First-principles data

an isolated pair of neutral He and Ca atoms, lowest electronic state found, classical scattering by the repulsive part of the potential, by centre-of-mass energy; scalar-relativistic LDA (remark: not checked against measurements); cross section for momentum transfer at an energy of 100 eV 1.30 Å²; cross section for momentum transfer at an energy of 300 eV 0.582 Å²; cross section for momentum transfer at an energy of 1000 eV 0.206 Å²; cross section for momentum transfer at an energy of 3000 eV 0.0618 Å²
cubic Pt [Fm-3m, #225], solute element Ag at the (111)-oriented free surface, unreconstructed stepped (332) surface, 12.8 Å wide terraces, close-packed B steps with triangular microfacets, one step-edge Pt replaced by Ag every 8.3 Å along the edge; PBEsol (remark: converged only to about 0.04 eV); work function minus that of the bare surface -0.12 eV
O vacancy in amorphous In–Ga–Zn–O with a cation ratio In:Ga:Zn of 3:1:1, sample #3 (168 atoms), Fermi level at the CBM, relative to ½O2; r2SCAN (remark: a learned potential made the glass; not checked against measurements; the neutral vacancy may ionise in a larger cell); formation energy E^f[X^q] of the lowest-energy site, q = 0 2.38 eV
a-Si3N4 slab terminated by NH2 (4.3 nm⁻²) and NH (4.3 nm⁻²), 1,2,4-triazole adsorbed, 1.16 nm² of surface per supercell; transition-state theory on HSE06-D3(BJ)//r²SCAN+rVV10 (remark: not checked against measurements; one patch of a glass that a learned potential made; the slab has a lower form); Arrhenius activation energy of molecular desorption at 250 °C 1.02 eV; decadic logarithm of the molecular desorption rate constant in s⁻¹ at 150 °C 5.0; decadic logarithm of the molecular desorption rate constant in s⁻¹ at 250 °C 7.3; decadic logarithm of the molecular desorption rate constant in s⁻¹ at 350 °C 8.9; decadic logarithm of the molecular desorption rate constant in s⁻¹ at 450 °C 10.0
gas-phase dissociative ionization e⁻ + MnMe2 → MnMe⁺ + CH3 + 2 e⁻; PBE0-D3(BJ)//ωB97X-D3(BJ) (remark: not checked against measurements); 0 K thermochemical threshold energy 9.25 eV
the reaction Ti(CH3)2Cp2* → Ti(CH2)(CH3)Cp2* + H* on Si-terminated TiSi(210) (axes b < c < a); r²SCAN+rVV10//rev-vdW-DF2 (remark: this method puts whole depositions too far uphill); Δ_rE for separately adsorbed species -0.41 eV
bond scission of adsorbed C2H4 that gives CH2CH* and H* on rhodium (211); r²SCAN+rVV10//rev-vdW-DF2 (remark: not checked against measurements; the slab's lower magnetic state isn't used); Δ_rE for separately adsorbed species -0.04 eV
gas-phase reaction Sn(NEtMe)4 + H2O → Sn(NEtMe)3(OH) + HNEtMe; transition-state theory on ωB97M(2)//PBE0-D3(BJ) (remark: not checked against measurements; the reactants first form a complex; the barrier from the reactants' complex may be much higher); log10 of the pseudo-first-order rate constant in s⁻¹ at 100 Pa of co-reactant and 200 °C 0.9; log10 of the pseudo-first-order rate constant in s⁻¹ at 100 Pa of co-reactant and 300 °C 1.1; log10 of the pseudo-first-order rate constant in s⁻¹ at 100 Pa of co-reactant and 400 °C 1.2
an O vacancy in amorphous Ga-Zn oxide (Ga:Zn = 1:1), 162-atom sample no. 2, Fermi level at the conduction band minimum, against ½O2; HSE06 (relaxed in HSE06) (remark: a learned potential made the glass; not checked against measurements); formation energy E^f[X^q] of the lowest-energy site, q = +2 2.71 eV; formation energy E^f[X^q] of the lowest-energy site, q = 0 3.00 eV
gas-phase dissociative electron attachment e⁻ + HfCp2(OMe)2 → HfCp(OMe)2 + Cp⁻; B2GP-PLYP-D3(BJ)//ωB97X-D3(BJ) (remark: not checked against measurements); 0 K thermochemical threshold energy 1.98 eV
gas-phase dissociative electron attachment e⁻ + nacnac → CH3NCCHC(CH3)NCH3 + CH3⁻, parent molecule: the neutral radical of the N,N'-dimethyl-2,4-pentanediiminato ligand; ωB97M-V//ωB97X-D3(BJ) (remark: not checked against measurements); 0 K thermochemical threshold energy 1.66 eV
bare Ru(0001) surface, surface Ru atom (bonded to 9 Ru, and to O and C of the adsorbate; level with the adsorbate-free surface's top heavy atom) beside reacted tricarbonyl(2,3-dimethylbutadiene)ruthenium (split into C8H10O2Ru (on Ru) and CO (on Ru)), areal coverage of 0.99 per square nanometer; r²SCAN on r²SCAN+rVV10 geometries (remark: other products may be lower); ground-state Bader charge of Ru 0.19 e; Ru Bader charge (core-hole state, incl. hole charge) -0.11 e
MgO [Fm-3m], B on Mg's site, charge +1, B relaxed off the site, no free-carrier scattering, 1e20 defects/cm³; PBEsol (partly with r²SCAN force constants) + T-matrix and Boltzmann transport (remark: the same calculation in r2SCAN missed its lab check on dopants that give free carriers; the defect's scattering is probably a little low); avg. phonon-defect relaxation rate 1/τ_def (f = 2 THz) 1.1 ns⁻¹; avg. phonon-defect relaxation rate 1/τ_def (f = 3 THz) 5.1 ns⁻¹; avg. phonon-defect relaxation rate 1/τ_def (f = 4 THz) 14 ns⁻¹; avg. phonon-defect relaxation rate 1/τ_def (f = 6 THz) 140 ns⁻¹; avg. phonon-defect relaxation rate 1/τ_def (f = 8 THz) 140 ns⁻¹; avg. phonon-defect relaxation rate 1/τ_def (f = 12 THz) 220 ns⁻¹
F_i in a-In-Ga-Zn-O (In:Ga:Zn = 1:1:2), defect charge -1, fluoride anion with Zn–F and In–F bonds of 2.01 and 2.16 Å, respectively; r2SCAN (remark: a learned potential made the glass); highest harmonic LVM wavenumber of the defect in a rigid host 383 cm-1; AIM charge q(F) of that atom -0.80 e
isolated neutral Al–Si diatomic system, lowest-energy electronic solution found, interaction potential in units of the bare nucleus–nucleus Coulomb energy; scalar-relativistic r²SCAN (remark: not checked against measurements); V(r)/[Z₁Z₂e²/(4πε₀r)] at a separation of 0.9 Å 0.0247; V(r)/[Z₁Z₂e²/(4πε₀r)] at a separation of 1 Å 0.0187; V(r)/[Z₁Z₂e²/(4πε₀r)] at a separation of 1.1 Å 0.0144; V(r)/[Z₁Z₂e²/(4πε₀r)] at a separation of 1.2 Å 0.0111; V(r)/[Z₁Z₂e²/(4πε₀r)] at a separation of 1.3 Å 0.00847; V(r)/[Z₁Z₂e²/(4πε₀r)] at a separation of 1.4 Å 0.00610
dissociative ionization of gaseous Mo(CO)4(PH3) by electron impact to give Mo(CO)4 + PH3⁺ + 2 e⁻; ωB97M-V//ωB97X-D3(BJ) (remark: not checked against measurements); 0 K thermochemical threshold energy 11.12 eV
gas-phase dissociative electron attachment e⁻ + SiH3(NHMe) → SiH2(NHMe) + H⁻; ωB97M-V//ωB97X-D3(BJ) (remark: not checked against measurements); 0 K thermochemical threshold energy 3.07 eV
gaseous Te(OMe), name: methoxotellurium; B2GP-PLYP-D3(BJ)//ωB97X-D3(BJ) (remark: not checked against measurements); ionisation energy (vertical) 8.34 eV; adiabatic ionization potential 8.24 eV; vertical electron affinity 1.64 eV; EA_ad 1.81 eV; vertical detachment energy (VDE) of the anion 1.86 eV
gas-phase reaction MoH4 → MoH3 + H; ωB97M-V//PBE0-D3(BJ) (remark: not checked against measurements); bond dissociation energy at 298 K (as an enthalpy) 243.3 kJ mol⁻¹; ΔG_r at 298 K and 1 bar 207 kJ mol⁻¹; ΔG_r at 500 K and 1 bar 181 kJ mol⁻¹; ΔG_r at 700 K and 1 bar 155 kJ mol⁻¹
monoclinic HfZrO4 [Pc, #7], vacancy on the zirconium sublattice (V(Zr)), spin-polarized, total moment 0 μB at charge state -2 and 1 μB at charge state -3, not the lowest-energy structure but a metastable one at charge state -2; HISS (remark: a lower electronic state was found; one charge is never the lowest (negative U); one vibration describes it poorly; such values missed their lab check); Huang–Rhys factor in charge state -2, starting from the geometry of charge state -3 70; effective phonon energy at charge -2, -2/-3 configuration coordinate 43 meV; effective phonon energy at charge -3, -2/-3 configuration coordinate 29 meV
Si2ON2 [Cmc21], Au on Si's site; r²SCAN with HSE06 band edges (remark: such peaks were too low in GaN); peak emission energy E_em for hole capture at charge -2 (if radiative) 2.69 eV
dissociation of adsorbed CH3CH2CH2 into CH3CHCH2* and H* on Al-terminated Al3Ti(110); harmonic transition-state theory on rev-vdW-DF2 (remark: this method missed its lab check on barriers); log₁₀ of the forward rate constant k_f (s⁻¹) at 200 °C 2.8; log₁₀ of the forward rate constant k_f (s⁻¹) at 300 °C 4.5; log₁₀ of the forward rate constant k_f (s⁻¹) at 400 °C 5.8; log10 k_b (s⁻¹ per site, unit coverages) at 300 °C 8.8
sapphire (Al2O3), sulfur dopant on an oxygen site (S(O)), spin-polarized, total moment 1 μB at charge state +3 and 0 μB at charge state +2, not the lowest-energy structure but a metastable one at charge state +2; HISS (remark: it has rearranged away from the named sites; one charge is never the lowest (negative U); one vibration describes it poorly; such values missed their lab check); Huang–Rhys factor in charge state +3, starting from the geometry of charge state +2 61; effective phonon energy at charge +3, +3/+2 configuration coordinate 28 meV; Huang–Rhys factor in charge state +2, starting from the geometry of charge state +3 80; effective phonon energy at charge +2, +3/+2 configuration coordinate 34 meV; spectral width of the emission at T = 0 K (e⁻ capture, initial q = +3) 0.67 eV
amorphous oxide of In and Zn in the atomic ratio 1:1, Zn atom (bonded to 4 O; 3.24 Å from the defect) at an O vacancy (charge +2; the missing O was bonded to 1 In and 3 Zn; nearest metals Zn at 1.9 Å, In at 2.1 Å, Zn at 2.2 Å, Zn at 3.1 Å and Zn at 3.2 Å); LAK on r²SCAN geometries (remark: such values missed their lab check; a learned potential made the glass); ⁶⁷Zn quadrupole coupling C_Q (eQV_zz/h) 25.0 MHz
silanol-terminated SiO2(101) in the α-cristobalite structure, α_OH = 4.9 OH/nm² (single silanols only), reaction O-Ru(EtCp)* + H2O + H2O → O-Ru(OH)* + EtCpH + H2O (co-reactant's ligand exchange; following O-H* + Ru(EtCp)(dmpd) → O-Ru(EtCp)* + Hdmpd; the grafted Ru is bonded to one O and one OH of the surface; dmpd = 2,4-dimethylpentadienyl), slab model with a 1.63 nm² lateral cell; RPBE//r²SCAN+rVV10 (remark: r2SCAN+rVV10 missed its lab check on barriers; a lower path may exist; a spin crossing wasn't calculated); activation barrier relative to the adsorbed state 1.26 eV; E_TS relative to separated reactants 0.43 eV
monoclinic InGaZnO4 [P2/m, #10], hydrogen in an interstitial position adjacent to a native oxygen interstitial (H(i)–O(i)), chemically ordered cations, lowest-energy relaxed structure in each charge state; HSE06 (remark: not checked against measurements); ε(+1/-1) − E_v 2.02 eV; dε(+1/-1)/dP, referenced to the VBM -8 meV/GPa; pressure dependence of the (+1/-1) level depth below E_C, d(E_C − E_T)/dP 31 meV/GPa
oxygen vacancy with incorporated nitrogen near the interface between amorphous SiO2 and the amorphous InGaZnO4 beneath it, 2.2 angstroms inside the InGaZnO4 (amorphous) from interface 1; r2SCAN (remark: one site in one model; a metastable level in HSE06; the glass itself may hold the carrier; a nearby site is lower; a lower state of another sort isn't counted; includes a wider rearrangement of the stack; the same calculation in HSE06 missed its lab check); (+3/+2) charge transition level above the VBM of amorphous InGaZnO4 0.38 eV
the gas-phase dissociative ionization e⁻ + SiMe2(NiPr2) → SiMe2 + NiPr2⁺ (rearranged) + 2 e⁻; PBE0-D3(BJ)//ωB97X-D3(BJ) (remark: not checked against measurements); 0 K thermochemical threshold energy 8.01 eV
otherwise clean GaAs(001)-c(4×4)α, reaction C2H5* → H* + C2H4(g) (β-hydride elimination; the group's β H atom goes to a surface Ga atom that is two bonds from its site) at the two atoms of one dimer (Ga-C2H5 and bare As), middle dimer of the dimer group, 1.28 nm² slab cell; HSE06-D3(BJ)//r²SCAN+rVV10 (remark: not checked against measurements; a lower path may exist; its electronic state is in doubt); activation barrier 1.77 eV; energetic span δE, max(E_j − E_i) with state j after state i, desorption included 1.85 eV
bilayer of α-In2Se3-type In2S3 (fourfold side up) on α-In2Se3-type In2S3 (fourfold side down) sliding from AbBcA BaCcB to AbBcA CbAaC stacking, stacking listed bottom to top, anions in uppercase; LDA (remark: not checked against measurements); monolayer C11^2D 82.9 N/m; monolayer C12^2D 33.3 N/m
borophosphosilicate glass (Si28B6P4O75, B:P:Si = 3:2:14), one He atom, at one cell's bottleneck, in a ring of 5 Si, 3 B, 1 P and 9 O atoms, centred 1.91 Å from the nearest atom of the undisturbed glass, closest contact He to B 2.22 Å; r²SCAN on r²SCAN+rVV10 geometries (remark: not checked against measurements; the glass is a bond-switching model); percolation barrier for permeation through the glass, measured from the free gas 0.38 eV; diffusion barrier (highest point on the lowest-barrier path through the glass, relative to the lowest-energy site) 0.39 eV
the gas-phase dissociation SnF2Br2 → SnF2Br + Br; B2GP-PLYP-D3(BJ)//ωB97X-D3(BJ) (remark: not checked against measurements); bond cleavage energy at 0 K 3.00 eV